Calculated properties

intermetallic ScHf [R3̄m]; DFT-r2SCAN; N(EF): 1.02 per eV per atom
intermetallic Ti₂MnPt₃ [P4/mmm]; DFT-r2SCAN; N(EF): 0.42 per eV per atom
intermetallic Nd₈CoGa₃ [P6₃mc]; DFT-r2SCAN; N(EF): 0.25 per eV per atom
C14 LuTc₂; DFT-r2SCAN; N(EF): 1.08 per eV per atom
Y3Mg2RuIr2Zn [Amm2]; DFT-r2SCAN; N(EF): 0.31 per eV per atom
intermetallic Gd₄PdGa₁₂ [Im3̄m]; DFT-r2SCAN; N(EF): 0.19 per eV per atom
Na₂Au₃TlAs₂ (sodium gold thallium arsenide) [R3̄m]; DFT-r2SCAN; N(EF): 0.031 per eV per atom
HfMnFe [Imma]; DFT-r2SCAN; N(EF): 0.57 per eV per atom